First-principles data

Formula & System & Functional & Remark & Result \\
\hline
AlCl3 on the Al/Ir-terminated IrAl(110) surface at an initial Ir adatom coverage of 15.6 nm⁻² & cell cross-section 1.02 nm^2 & RPBE//rev-vdW-DF2 & the same calculation in rev-vdW-DF2 missed its lab check on clean surfaces; an adsorbed state may be short-lived & adsorption energy (negative if bound) -1.03 eV; change in adsorption energy from the clean surface (positive if weaker) 0.05 eV \\
m-hafnium oxide & S–Ba complex (S_O–Ba_Hf), charge -1, spin 1/2, on the O site with 3 Hf at a mean 2.08 Å, about C1 symmetry, nucleus: Hf with 7 O at 2.05 to 2.29 Å, 3.39 Å from the atom with the most spin & HSE06 & this charge is never the stable one; the isotropic part lacks core polarization & isotropic ¹⁷⁷Hf hyperfine coupling a -9.28 MHz; axial ¹⁷⁷Hf hyperfine coupling b (A∥ = a + 2b) -0.34 MHz \\